| Formula | Symmetry | Case | Theory | Remark | ²⁷Al principal hyperfine constant A_ii (smallest in magnitude) [MHz] | Intermediate-magnitude principal component of A(²⁷Al) [MHz] | Aluminum-27 A-tensor principal value with the largest magnitude [MHz] |
|---|---|---|---|---|---|---|---|
| alpha-Al2O3 | R-3c | Na on Al's site, charge +1, spin 3/2, about C3 symmetry, nucleus: Al with 6 O at 1.78 to 2.03 Å, 1.96 Å from the atom with the most spin, mean of 3 alike | HSE | the ground state is unsure; the isotropic part lacks core polarization | -4.69 | -5.47 | -5.79 |